1. Al4NP3 (Cm), O substituting for N, 25% O: hybrid DFT (HSE06) calculated largest spacing between adjacent energy levels near the Fermi level 1.458 eV, calculated energy gap between occupied and unoccupied states 0.000 eV
2. Mg2AgAlTe4 (I-42m), Ti substituting for Al, 1 in 5: PET-OMat-S (machine-learned potential) substitution energy E_sub 0.41 eV
3. PdSiSe3 (C2/m): mTASK average electron effective mass 0.53 m₀
4. monoclinic SrSiAs2O8 (C2/m, No. 12), (100) surface, 7.9 Å slab: DFT (r2SCAN) work function 7.52 eV
5. trigonal PtNiCuAl3 (P3m1, No. 156), Cd_Cu, on 1 of 6 sublattice sites: MS-PBEl (remark: doubtful: it includes the strain energy of another functional's geometry) substitution energy E_sub 1.73 eV
6. tetragonal Ti2VPd9 (P4/mmm, No. 123): DFT (r2SCAN) DOS near E_F (about ±0.4 eV) 0.426 states/eV per atom, near-E_F spin polarization 42.58 %, maximum spin magnetic moment on a single atom 1.910 Bohr magnetons
7. Sr2CoNbO6 (Fm-3m), S substituting for O, 1 in 24: r2SCAN+rVV10 (remark: doubtful: it includes the strain energy of another functional's geometry) substitution energy E_sub 4.43 eV
8. trigonal PdNiGe (P31m, No. 157), Sn_Ge (next to 6 Ni and 3 Pd), on 1 of 9 sublattice sites: DFT (LDA) (remark: doubtful: it includes the strain energy of another functional's geometry) substitution energy E_sub 0.97 eV
9. tetragonal ZrRhCuSi2 (I-4m2, No. 119), (100) surface, 3.7 Å slab: r2SCAN+SOC specific surface energy 2.10 J/m2
10. orthorhombic Co5Pt6Cu (Cmmm, No. 65), (010) surface, 17.1 Å slab: DFT (PBEsol) net magnetization 0.99 μ_B/atom
11. FePt4Zn (P4/mmm), (110) surface, 5.8 Å film: HSE03 net magnetization 0.74 μ_B/atom
12. tetragonal Ba3Ni2O6 (I4/mmm, No. 139), (101) surface, 7.6 Å slab: DFT (PBEsol) DOS near E_F (about ±0.2 eV) 0.461 states/eV per atom, near-E_F spin polarization 2.01 %, maximum spin magnetic moment on a single atom 0.754 Bohr magnetons